Calculated properties

Compound  Symmetry  System  Method  Remark  Result
MgVRh2  Fm-3m  -  LAK  -  electronic DOS in a window of about ±0.2 eV centered on the Fermi energy 0.851 states/eV per atom; avg. Fermi velocity v$_{F}$ 1.805 10⁵ m/s; spin polarization around the Fermi energy 92.09 %; largest atomic spin magnetic moment 0.766 μB
potassium gold selenide KAuSe  Cmcm  -  HSE06 hybrid DFT  -  formation energy from the elements -0.83 eV atom⁻¹
strontium tungsten tin oxide Sr$_{4}$WSnO$_{8}$  P4/mmm  -  WC  doubtful: it includes the strain energy of another functional's geometry  formation energy from the elements -2.50 eV atom⁻¹
CuBSSe  Cc  ε$_{biax}$ = +1.6% in the (100) plane, all other strains zero  DFT (PBEsol)  -  onset of the high-absorption region (α ≥ 10/μm) 2.572 eV; R(589 nm) 32.48 %; real refractive index (589 nm) 3.650; imaginary part of the refractive index at 589 nm 0.042; real refractive index (193 nm) 2.616; imaginary part of the refractive index at 193 nm 1.857